Simulation summary

Crystal; Symmetry; Theory; Formation energy [eV/atom]
Mg2CoZn2Cd; C2/m; PET-OMat-S (machine-learned potential); -0.06
ordered SrAuAs₀.₂₅P₀.₇₅; Imm2, orthorhombic; PBEsol; -0.82